According to vdW-DF-cx, the (10-10) surface of wurtzite AlP (space group P63mc) (13.5 Å film) has an ionization potential of 5.76 eV. At the AM05 level, ordered Hg0.5Zn0.5S(11-20) surface (space group No. 160) (4.0-Å-thick slab) shows an ionization potential of 5.72 eV. According to PBEsol, YAlN2(11-20) surface (space group No. 156) (5.2-Å-thick slab) has an ionization potential of 3.66 eV. At the LDA level, the (11-20) surface of CdHgSe2 (space group P3m1) (8.7 Å film) shows an ionization potential of 5.81 eV. According to PBE+D3(BJ), a 2D form of Bi2Te3 (bismuth(III) telluride) (space group No. 166) (thickness of 2 layers) has an ionization potential of 4.96 eV. Experiment gives Bi2Te3 (R-3m) an ionisation energy of 5.3 eV (photoemission threshold). According to PBE, the (100) face of K2S3 (potassium trisulfide) (space group No. 36) (3.7-Å-thick slab) has an ionization potential of 4.77 eV. At the PBE level, zinc-blende indium(III) nitride(110) surface (14.3-Å-thick slab) shows an ionization potential of 5.17 eV. At the PBEsol level, ilmenite cadmium titanium oxide(10-11) surface (17.3-Å-thick slab) shows an ionization potential of 6.26 eV.